Relaxed structures from a DFT study of Al on Si's site next to interstitial F in SiO2 (P3221)

They can include metastable forms and reference structures, such as a clean host or a free molecule. Learned potentials proposed many of the starting structures, and made any amorphous part.

A periodic cell (AlFO96Si47, charge -2), relaxed in r2SCAN:
145
Lattice="-12.2978 4.2601 0 -2.4596 -12.7802 0 7.3787 4.2601 10.8319" pbc="T T T"
Si -6.034 -10.598 0.042
Si -6.102 -1.977 0.01
Si -8.508 2.339 0.014
Si -8.519 -6.275 0.069
O -12.007 -5.992 0.625
O -2.186 -5.973 0.56
O -9.557 -1.797 0.625
O -12.009 2.452 0.642
O -4.597 -10.439 0.707
O -7.072 -6.026 0.73
O -4.646 -1.759 0.661
O -7.047 2.536 0.671
O -12.03 -2.529 1.074
O -2.18 -2.531 1.128
O -9.552 -6.786 1.194
O -7.098 -2.52 1.164
O -4.621 1.678 1.179
O -9.511 1.819 1.17
O -2.01 -11.062 1.253
O -4.58 -6.645 1.265
Si -1.191 -6.505 1.708
Si -3.469 -10.823 1.816
Si -11.053 -6.529 1.766
Si -8.562 -2.28 1.802
Si -3.616 -2.256 1.806
Si -10.982 2.006 1.799
Si -6.058 1.99 1.828
Si -6.047 -6.488 1.885
O -11.54 -7.927 2.419
O -1.688 -7.839 2.441
O -11.425 0.584 2.419
O -6.54 -7.886 2.52
O -9.079 -3.656 2.462
O -4.146 -3.614 2.494
O -6.634 0.632 2.478
O -1.545 0.598 2.561
O -1.075 -5.364 2.86
O -8.497 -1.142 2.948
O -3.506 -1.114 2.939
O -3.529 -9.658 2.97
O -10.941 -5.452 2.98
O 1.335 -1.155 2.983
O -5.948 3.111 2.987
O -6.036 -5.365 3.052
Si -0.119 -4.272 3.544
Si -2.597 -8.506 3.579
Si -10.022 -4.301 3.61
Si -7.58 0 3.629
Si -2.566 -0.001 3.642
Si -10.02 4.269 3.585
Si -7.489 -8.527 3.657
Si -5.069 -4.23 3.669
O -10.99 -3.169 4.229
O -1.019 -3.088 4.157
O -8.441 -7.395 4.299
O -3.532 -7.382 4.275
O -5.986 -3.085 4.323
O -8.533 1.137 4.257
O -3.526 1.142 4.259
O 1.356 1.146 4.264
O -1.611 -9.094 4.729
O 0.756 -4.918 4.738
O -9.071 3.658 4.744
O -9.075 -4.9 4.777
O -4.114 -4.875 4.802
O -6.659 -0.619 4.796
O -4.101 3.633 4.82
O -1.752 -0.679 4.868
Si -8.526 -6.259 5.446
Si -3.601 -6.266 5.435
Si 1.298 -6.294 5.381
Si -1.229 -2.103 5.422
Si -8.563 2.28 5.41
Si 1.344 2.305 5.385
Si -6.119 -1.97 5.497
Si -3.623 2.227 5.454
O -9.521 -1.835 5.957
O -7.093 2.52 6.01
O 2.816 2.5 6.019
O -7.068 -5.991 6.084
O -2.149 -6.028 6.097
O -4.671 -1.68 6.136
O -2.167 2.442 6.116
O 0.165 -1.844 6.188
O -2.317 -2.791 6.395
O -4.613 -6.774 6.584
O 0.319 -6.752 6.584
O -7.124 -2.526 6.618
O 2.698 -2.436 6.556
O -4.659 1.733 6.575
O 0.355 1.882 6.585
O -7.059 6.013 6.619
Si -6.069 -6.538 7.238
Si -8.607 -2.293 7.234
Si -3.643 -2.309 7.215
Si -6.146 1.936 7.212
Si 3.761 1.978 7.225
Si -1.122 -6.5 7.251
Si 1.279 -2.258 7.288
Si -1.095 2.062 7.257
O 3.158 -8.004 7.765
O -6.72 0.611 7.816
O 3.21 0.596 7.847
O -4.152 4.836 7.807
O -1.613 -7.881 7.918
O -4.293 -3.59 7.932
O 0.856 -3.66 7.956
O -1.441 0.69 7.998
O -3.114 -1.197 8.224
O -6.043 3.109 8.341
O 3.599 -5.506 8.401
O -1.043 -5.385 8.415
O 1.33 -1.106 8.423
O 3.778 3.066 8.416
O -1.089 3.229 8.375
O -5.986 -5.497 8.454
Si 2.288 -8.557 9.003
Si -2.455 -0.01 9.036
Si -5.084 4.218 8.976
Si -0.088 -4.279 9.105
Al 4.573 -4.252 9.114
Si -5.188 -4.248 9.12
Si 2.269 0.046 9.05
Si -0.136 4.324 9.062
F -5.384 -1.326 9.213
O 3.564 -2.903 9.587
O -3.487 1.092 9.609
O 1.327 1.241 9.609
O -5.992 5.37 9.649
O 1.357 -7.423 9.671
O -1.024 -3.127 9.733
O -1.062 5.482 9.677
O -6.258 -3.368 9.891
O -4.117 3.596 10.114
O -4.097 -4.813 10.197
O 5.691 3.602 10.158
O 0.804 -4.935 10.277
O -1.617 -0.606 10.282
O 3.147 -0.453 10.308
O 0.741 3.69 10.263
O 5.203 -4.837 10.619
Si -6.102 -1.87 10.673
Si 3.686 -1.917 10.809
Si -3.619 2.209 10.766
Si 6.22 2.23 10.808

A periodic cell (AlFO96Si47, charge -1, net moment 1 μB), relaxed in HSEsol:
145
Lattice="-12.3311 4.2716 0 -2.4662 -12.8149 0 7.3987 4.2716 10.8366" pbc="T T T"
Si -6.234 -10.569 0.019
Si -13.298 -6.251 0.041
Si -8.736 -6.309 0.015
Si -3.747 -6.199 0.027
Si -6.138 -1.976 0.002
Si -1.184 -2.009 0.024
O -2.497 -11.002 0.679
O -7.299 -6.113 0.709
O -2.292 -5.996 0.699
O -9.635 -1.784 0.695
O -4.702 -1.744 0.681
O -7.155 2.551 0.708
O -4.908 -10.154 0.804
O -12.115 2.538 0.76
O -12.13 -2.508 0.991
O -9.615 1.808 1.032
O -9.806 -6.808 1.096
O -7.164 -2.472 1.141
O -2.244 -2.545 1.109
O -4.778 1.624 1.11
O -4.76 -6.665 1.196
O -12.53 -6.777 1.383
Si -3.713 -10.749 1.691
Si -1.185 -6.489 1.745
Si -6.215 -6.507 1.829
Si -8.606 -2.274 1.823
Si -3.664 -2.261 1.799
Si -6.159 1.986 1.838
Si -10.992 2.059 1.804
Si -11.086 -6.735 2.056
O -1.68 0.67 2.376
O -6.641 -7.888 2.525
O -1.627 -7.84 2.482
O -9.092 -3.659 2.474
O -4.218 -3.61 2.466
O -6.739 0.648 2.504
O -11.413 0.661 2.468
O -3.397 -9.714 2.875
O -0.988 -5.353 2.868
O -6.152 -5.349 2.947
O -3.486 -1.139 2.94
O 1.537 -1.098 2.945
O -10.966 -5.422 2.978
O -8.533 -1.167 2.988
O -5.961 3.09 2.989
O -8.636 4.754 2.975
Si -2.543 -8.56 3.578
Si -10.018 -4.309 3.622
Si -5.145 -4.282 3.596
Si -0.045 -4.269 3.571
Si -2.538 0 3.563
Si -7.526 -8.584 3.668
Si -7.617 -0.035 3.664
Si -9.892 4.186 3.807
O -0.962 -3.126 4.218
O -3.547 -7.5 4.255
O -10.96 -3.188 4.279
O -6.057 -3.173 4.304
O -3.469 1.094 4.281
O 1.484 1.103 4.32
O -8.457 -7.487 4.381
O -8.55 1.061 4.373
O -1.602 -9.192 4.72
O -9.077 -4.964 4.749
O -4.171 -4.985 4.669
O 0.849 -4.94 4.724
O -1.538 -0.63 4.662
O -6.649 -0.678 4.771
O -4.086 3.584 4.768
O -9.24 3.472 5.082
Si -3.638 -6.332 5.356
Si 1.329 -6.312 5.406
Si -6.128 -2.04 5.443
Si -1.071 -2.003 5.361
Si -3.593 2.209 5.437
Si 1.371 2.271 5.418
Si -8.553 -6.301 5.464
Si -8.599 2.102 5.604
O -2.18 -6.085 5.987
O -9.546 -1.858 6.034
O -4.65 -1.788 6.007
O -7.103 -6.006 6.087
O 0.343 -1.797 6.097
O -2.151 2.455 6.099
O 2.806 2.534 6.092
O -7.131 2.355 6.181
O -2.158 -2.498 6.43
O -4.638 -6.769 6.533
O 0.289 -6.72 6.567
O -7.11 -2.527 6.612
O -4.626 1.733 6.561
O 0.344 1.833 6.571
O -7.091 6.07 6.642
O 2.742 -2.709 6.751
Si -3.578 -2.214 7.123
Si -6.059 -6.47 7.22
Si -1.181 -6.516 7.172
Si -1.099 2.035 7.24
Si -8.579 -2.313 7.254
Si 1.294 -2.288 7.311
Si -6.044 1.933 7.311
Si 3.78 2.034 7.272
O -9.099 -3.731 7.837
O -4.041 -3.572 7.84
O -1.637 -7.9 7.851
O -1.508 0.659 7.942
O 3.244 0.665 7.914
O -4.099 4.99 7.905
O 0.671 -3.602 7.976
O -6.472 0.611 8.057
O -3.434 -1.01 8.156
O -1.2 -5.376 8.304
O -5.925 -5.316 8.326
O -5.928 3.181 8.34
O 3.731 -5.52 8.411
O 1.396 -1.104 8.396
O 3.82 3.141 8.438
O -1.056 3.197 8.354
Si 2.324 -8.543 9.046
Si -4.994 -4.178 8.986
Si -2.575 0.045 8.986
Si -5.035 4.316 9.022
Si -0.115 4.315 9.008
Si -0.305 -4.272 9.051
Al 4.622 -4.245 9.093
Si 2.29 0.055 9.06
O -5.893 -3.045 9.643
O -3.464 1.253 9.558
O -1.021 5.479 9.633
O 1.427 -7.381 9.698
O -1.254 -3.15 9.691
O 3.649 -2.984 9.697
O 1.331 1.202 9.659
O -5.97 5.434 9.698
O -4.074 -4.845 10.128
O 0.546 -4.964 10.219
O -1.76 -0.639 10.193
O 5.704 3.634 10.205
O -4.098 3.7 10.176
O 0.774 3.684 10.191
O 3.171 -0.494 10.284
F -4.598 -1.068 10.448
O -6.853 -0.63 10.561
Si -3.636 2.285 10.775
Si -1.149 6.589 10.788

A periodic cell (AlFO96Si47, charge -2), relaxed in HSEsol:
145
Lattice="-12.3311 4.2716 0 -2.4662 -12.8149 0 7.3987 4.2716 10.8366" pbc="T T T"
Si -6.148 -10.582 0.033
Si -8.723 -6.307 0.008
Si -13.396 -6.177 0.015
Si -1.212 -2.019 0.003
O -4.759 -10.292 0.742
O -7.286 -6.056 0.694
O -2.296 -5.973 0.659
O -9.677 -1.849 0.661
O -4.733 -1.768 0.689
O -12.124 2.482 0.707
O -7.125 2.568 0.72
O -2.28 -11.183 1.021
O -12.156 -2.579 1.019
O -9.773 -6.789 1.107
O -4.758 -6.689 1.116
O -7.194 -2.514 1.084
O -2.266 -2.522 1.113
O -9.605 1.856 1.071
O -4.716 1.695 1.154
O -12.406 -6.107 1.352
Si -3.615 -10.848 1.748
Si -1.235 -6.531 1.719
Si -6.194 -6.514 1.781
Si -8.623 -2.292 1.784
Si -3.69 -2.272 1.808
Si -11.028 2.032 1.786
Si -6.123 2.017 1.849
Si -11.088 -6.616 2.018
O -11.428 0.606 2.411
O -6.65 -7.901 2.452
O -1.745 -7.844 2.461
O -9.077 -3.664 2.486
O -4.205 -3.638 2.48
O -1.722 0.616 2.454
O -6.689 0.66 2.494
O -8.887 4.745 2.675
O -1.014 -5.392 2.846
O -3.502 -9.746 2.943
O -6.104 -5.402 2.942
O -8.53 -1.138 2.902
O -3.564 -1.158 2.959
O 1.394 -1.154 2.969
O -5.977 3.12 3.014
O -10.745 -5.579 3.202
Si -0.059 -4.307 3.526
Si -7.505 -8.553 3.644
Si -2.607 -8.59 3.576
Si -5.134 -4.313 3.609
Si -7.607 -0.033 3.617
Si -2.609 -0.033 3.608
Si -9.911 -4.323 3.698
Si -9.993 4.196 3.697
O -0.957 -3.149 4.173
O -3.569 -7.517 4.304
O -10.917 -3.227 4.304
O -6.08 -3.214 4.287
O -8.538 1.069 4.318
O -3.533 1.079 4.309
O 1.421 1.098 4.303
O -8.4 -7.423 4.358
O -1.599 -9.183 4.69
O -4.182 -5.003 4.712
O 0.841 -4.972 4.677
O -6.674 -0.717 4.724
O -1.67 -0.706 4.738
O -4.041 3.617 4.725
O -8.901 -4.858 4.831
O -9.193 3.528 4.915
Si -3.63 -6.348 5.398
Si 1.346 -6.317 5.393
Si -6.152 -2.068 5.419
Si -1.151 -2.091 5.367
Si -3.599 2.236 5.424
Si 1.361 2.28 5.391
Si -8.481 -6.267 5.481
Si -8.599 2.163 5.504
O -2.167 -6.077 6.013
O -9.536 -1.823 6.015
O -4.67 -1.821 5.964
O 2.809 2.516 6.047
O -7.04 -6.048 6.143
O 0.241 -1.831 6.129
O -7.141 2.443 6.095
O -2.151 2.443 6.089
O -2.237 -2.705 6.38
O -4.594 -6.8 6.601
O 0.308 -6.719 6.556
O 2.709 -2.613 6.634
O -7.125 -2.539 6.599
O -4.647 1.83 6.552
O 0.349 1.885 6.574
O -7.075 6.094 6.606
Si -3.611 -2.24 7.097
Si -1.147 -6.495 7.186
Si -6.098 1.965 7.25
Si 3.789 2.037 7.229
Si -1.092 2.099 7.247
Si -6.017 -6.515 7.292
Si -8.583 -2.275 7.255
Si 1.286 -2.268 7.283
O 3.201 -7.966 7.825
O -1.598 -7.862 7.893
O -4.171 -3.477 7.935
O -3.281 -0.925 7.923
O -6.536 0.611 7.896
O 3.268 0.662 7.875
O -4.089 4.941 7.949
O 0.754 -3.597 7.993
O -1.447 0.775 8.051
O -1.123 -5.357 8.317
O -6.004 3.186 8.318
O -1.077 3.311 8.307
O 3.727 -5.474 8.389
O -5.887 -5.38 8.404
O 1.39 -1.07 8.352
O 3.812 3.145 8.392
Si 2.305 -8.537 9.025
Si -2.573 0.05 8.953
Si 2.302 0.07 9.022
Si -5.084 4.279 9.027
Si -0.118 4.371 9.022
Si -0.213 -4.272 9.074
Al 4.708 -4.253 9.117
Si -5.08 -4.152 9.087
O 3.69 -2.929 9.586
O -3.544 1.181 9.555
O 1.351 1.237 9.602
O 1.377 -7.414 9.701
O -1.181 -3.169 9.714
O -6.019 5.409 9.686
O -1.012 5.534 9.665
O -6.132 -3.224 9.808
F -4.607 -1.459 9.957
O 0.656 -4.959 10.232
O -4.055 -4.785 10.175
O -1.789 -0.669 10.155
O -4.182 3.628 10.189
O 5.681 3.617 10.174
O 0.741 3.688 10.201
O 3.156 -0.477 10.263
O -6.821 -0.571 10.5
Si 3.663 -1.93 10.792
Si -3.699 2.212 10.771
Si 1.245 2.289 10.812
Si -1.14 6.646 10.824
